Formula & Space group & Functional & Result \\
\hline
Al₉LaSr₂ & R3̄m & PBEsol & lowest optical phonon at the zone centre (negative if imaginary) 86.42 cm⁻¹; resistivity from phonons at 300 K (in the basal plane) 32.74 μΩ cm; resistivity from phonons at 300 K (along c) 41.79 μΩ cm; electron-phonon coupling constant λ 0.435; electrons' mean free path at 300 K 6.218 nm \\
IrPS & Pmn21 & PBEsol & bulk modulus 203 GPa \\
As₂HfSn₂Zr & P4mm & SevenNet-l3i5 (machine-learned potential) & volume 21 Å³ per atom \\
ordered Mg₀.₂₅Cd₀.₇₅B₂ & P6/mmm & HSE06 & density of states within about 0.4 eV of the Fermi level 0.166 states/eV per atom; energy of mixing from MgB2 and CdB2 in the P6/mmm structure 6.782 meV/atom \\